[DFT-HSE06] hexagonal La2O3, vacancy–vacancy complex (VLa–VO), global-minimum configuration found for each charge state (remark: the pair may not be bound; the supercell may bias an open shell's anisotropy; its two charges lie on unlike sites or axes; not checked against measurements): ε(-2/-3) − E_VBM at ΔV/V = -1.5% (hydrostatic) = 5.089 eV, ε(-2/-3) − E_VBM at ΔV/V = +1.5% (hydrostatic) = 4.883 eV, (-2/-3) charge transition level above the VBM at -2% biaxial strain in the (001) plane = 5.178 eV, (-2/-3) charge transition level above the VBM at +2% biaxial strain in the (001) plane = 4.702 eV, CTL (-2/-3) from the valence band edge at -1% strain, [100] uniaxial loading, most favourable orientation = 4.965 eV, CTL (-2/-3) from the valence band edge at +1% strain, [100] uniaxial loading, most favourable orientation = 4.927 eV
[RPBE + a Boltzmann size-effect model] Cu1 In1 Pt2 in P4/mmm, monocrystalline, zero surface specularity, mean over crystallographic orientations (remark: not checked against measurements; its bulk resistivity comes from a calculation that missed its lab check): ρ(295 K) of a square wire, w = h = 5 nm = 43.1 μΩ cm, ρ(295 K) of a square wire, w = h = 10 nm = 26.3 μΩ cm, ρ(295 K) of a square wire, w = h = 20 nm = 17.7 μΩ cm, ρ(295 K) of a square wire, w = h = 50 nm = 12.6 μΩ cm
[RPBE//rev-vdW-DF2] CHC adsorbed on the N/Ti-terminated TiN(100) surface (remark: the same calculation in rev-vdW-DF2 missed its lab check): energy of formation from CH4(g) and H2(g) = 4.33 eV
[DD-r2SCAN] HfSiO4 in I41/amd, vacancy of Si, net spin 2 μB at charge -2 and 1 μB at charge -3 (remark: one charge is never the lowest (negative U); the spin is unsure; such barriers missed their lab check, and real ones can be far lower): nonradiative electron capture barrier in the Marcus approximation, charge state -2 before capture = 1.57 eV, hole capture barrier from Marcus theory (initial charge state -3) = 0.54 eV
[r2SCAN+rVV10] sphalerite-structure AlN:Lu (8.33 at.% of cations), zero pressure, one Al44Lu4N48 SQS: Al effective coordination number = 4.0, mean bond distance of Al to its bonded neighbours = 1.899 Å, Lu effective coordination number = 4.0, mean bond distance of Lu to its bonded neighbours = 2.131 Å, N effective coordination number = 3.9, mean bond distance of N to its bonded neighbours = 1.907 Å
[PBEsol ΔSCF on r2SCAN+rVV10 geometries] β-Si3N4(0001) with 6.0 NH2 and 6.0 NH per nm², surface N atom (bonded to Si, and to Mo of the adsorbate; accepting an H bond from N; level with the adsorbate-free surface's top heavy atom) beside the adsorbed product of the step N-MoCl4* + N2H4 → N-MoCl3(NHNH2)* + HCl (earlier: MoCl5 binds at N-H and loses Cl as HCl), coverage 0.67 per nm² (remark: its lab check passed, but had no case like this; the product may have lower forms): N 1s XPS peak position on a binding-energy scale zeroed at the adsorbate-free surface's vacuum level and calibrated with one measured line = 400.70 eV, N 1s chemical shift referenced to the substrate's own N 1s line = 0.15 eV
[scalar-relativistic MP2] strontium–ruthenium neutral-atom pair in isolation, lowest electronic state found, relative to the separated-atom limit (remark: not checked against measurements; far from CCSD(T), as second order isn't enough): E_int at R = 1.5 Å = 13.12 eV, E_int at R = 1.6 Å = 6.230 eV, E_int at R = 1.8 Å = -0.218 eV
[r2SCAN+rVV10] tetragonal (P42/nmc) ZrO2 with uncompensated O vacancies on 1.56% of the O sites, lattice-matched to the (111) plane of the polar phase at +2% biaxial strain, in its own lowest-energy orientation, Zr32O63 supercell: average Bader charge of Zr = 2.66 e, average Bader charge of O = -1.35 e